{"formula": "bilayer of BiTeCl (Cl-Bi-Te from the bottom) on BiTeCl (Te-Bi-Cl from the bottom) in AbC AbC stacking", "case": "sites labeled bottom to top, uppercase for anions and lowercase for cations", "xc": "optB86b-vdW", "remark": "not checked against measurements", "calculated band gap [eV]": 1.74}